amorphous HfO2 surface with F at an areal density of 6.7 atoms/nm², surface Hf atom (bonded to 5 O and F, and to Ru of the adsorbate; 3.3 Å below the adsorbate-free surface's top heavy atom) beside intact adsorbed RuCp2, adsorbate coverage of 0.84 per nm² / r2SCAN ΔSCF on r2SCAN+rVV10 geometries (remark: its lab check passed, but had no case like this; one small patch, and a learned potential made the glass; the surface is metastable, as it has a lower form; less sure for a transition metal in a compound) / Hf 4f7/2 chemical shift referenced to the substrate's own Hf 4f7/2 line 0.69 eV / Hf 4f7/2 BE shift from the substrate line (initial-state part only) 0.78 eV / final-state (screening) contribution to the Hf 4f7/2 binding energy shift from the substrate line -0.09 eV